With transition-state theory on optB88-vdW//r2SCAN+rVV10 (no better than guessing on published processes), we obtain for the initial uptake of (tert-butyl)phosphine with no inhibitor on adsorbate-free Si(100) with dimers buckled in a p(2×2) pattern relative to a-SiO<sub>2</sub> (OH coverage 4.1 nm⁻²) (precursor at 10 Pa) (remark: r2SCAN+rVV10 missed its lab check on sticking probabilities; first steps on ideal surfaces, not a film's selectivity; one patch of a glass that a learned potential made; the limits are for a further step that takes 1 s or no time; the slab has a lower form; this approach missed its lab check on selectivity; uptake on SiO2 may be too low; uptake on bare Si may be too low) a lower bound of the common logarithm of the bare Si to SiO<sub>2</sub> uptake-rate ratio at T = 400 °C of 15.3, a lower bound of the common logarithm of the bare Si to SiO<sub>2</sub> uptake-rate ratio at T = 500 °C of 12.5, a lower bound of the common logarithm of the bare Si to SiO<sub>2</sub> uptake-rate ratio at T = 600 °C of 12.2, a log10 uptake rate ratio (bare Si/SiO<sub>2</sub>, 400 °C, upper bound) of 18.7, a log10 uptake rate ratio (bare Si/SiO<sub>2</sub>, 500 °C, upper bound) of 16.9 and a log10 uptake rate ratio (bare Si/SiO<sub>2</sub>, 600 °C, upper bound) of 15.5.